compound & symmetry & system & method & remark & result \\
\hline
Pt(110) slab & Fm-3m, No. 225 & Pt atom 1.16 Å beneath the top atom of a relaxed 1×1 slab, 15.3 Å thick, cleaved across a 1.39 Å interlayer gap & r²SCAN & a lower, probably false magnetic state was set aside & vertical shift from the bulk lattice site (positive towards the vacuum) 0.09 Å; lateral displacement relative to the bulk-terminated position 0.00 Å; Bader effective charge Q 0.01 e; closest Pt–Pt separation 2.676 Å \\
AlN(10-10), with one NH2 on each top Al and one H on each top N, after replacing 4.3 NH2 per nm² by Cl & - & reaction NH2(surface) + 1/2 Cl2(g) → Cl(surface) + 1/2 N2(g) + H2(g), 0.93 nm^2 surface supercell & HSE06//r2SCAN+rVV10 & not checked against measurements & mean energy of reaction for building up this coverage from zero -0.85 eV \\
second transition state for Si-N bond cleavage in the silicon nitride cluster model Si(NHSiH3)2(NH2)-NH2 by H3PO4 in water & - & 3 further explicit waters, etchant at 1 mol/L, associative path; at this point: Si-N breaks & B3LYP-D4/C-PCM & - & Si–N distance to the leaving group 2.799 Å; imaginary frequency magnitude 84 cm-1 \\
antipolar orthorhombic (Pbca) ZrO2 doped with 9.38 cat.% Pb, charge-compensated by oxygen vacancies on 4.69% of the O sites & - & unstressed, disorder represented by a single Zr29Pb3O61 quasirandom cell & GGA-PBEsol & not checked against measurements & ΔE relative to the polar Pca2_1 phase -6.7 meV per formula unit \\